Sr3Ni3Ga4 [R3m], neutral O interstitial, 30-atom cell by vdW-DF-cx (remark: doubtful: the average over energy may be far from the value at the Fermi level itself, and can even change the other way) -> density of states within about 0.4 eV of the Fermi level 0.507 states/eV per atom
MoNb2W2 (010) surface [Fmm2], thickness t = 9.0 Å by PBEsol -> work function 4.69 eV
Ca2RuSi2 [C2/m], (010) surface, 6.4 Å film by HSE06 -> work function 3.66 eV
Ti4RuAlN2 [P-6m2], (11-20) surface, 7.3 Å film by PBEsol -> work function 3.50 eV